Computed values

## intermetallic RbSnBi in #186, substitutional aluminum on the tin site, 1 in 8
AM05 results
remark: doubtful: the moment doesn't fit the electron count, so bands are partly filled on this k-mesh
calculated energy separation between the highest filled and lowest empty states: 0.000 eV

## barium gallium selenide (BaGa2Se4) in #66, substitutional phosphorus on the selenium site (site 1 of 2), 1 in 16
DD-PBE0 results
calculated energy separation between the highest filled and lowest empty states: 1.241 eV
net magnetic moment of the simulation cell (spin only): 1 μB
maximum site-projected spin moment: 0.447 μB

## scandium vanadium aluminum oxide (Sc2VAlO6) in #146
HSEsol results
calculated energy separation between the highest filled and lowest empty states: 2.833 eV
maximum site-projected spin moment: 1.602 μB

## InGaAsSb in I212121, neutral As-on-In antisite, 32-atom cell
HSE06 hybrid DFT results
calculated energy separation between the highest filled and lowest empty states: 0.000 eV